Bi2 In2 Ni3 (001) [C2/m, #12] (15.7 Å film) was studied in r2SCAN+SOC (remark: doubtful: it includes the strain energy of another functional's geometry), where its surface energy equals 0.5 J/m2. A lead substitutional (11-fold site) in Sn [Cmce, #64] (12.5% Pb) was studied in PBE, where its lattice constant a equals 10.63 Å, its lattice constant b equals 6.604 Å, its lattice constant c equals 6.513 Å, its mean distance from the doped site to its 11 nearest neighbours equals 3.429 Å and its change in volume per atom equals 2.167 %.